[DFT-HSE06] trigonal CaBi2O6 (space group No. 162), (0001)-plane biaxial strain: +1%: strain normal to the (0001) plane = -1.076 %
[r2SCAN+D3(BJ)] trigonal ZrPtSSe3 (space group No. 156), (0001)-plane biaxial strain: +1.5%: strain normal to the (0001) plane = -1.294 %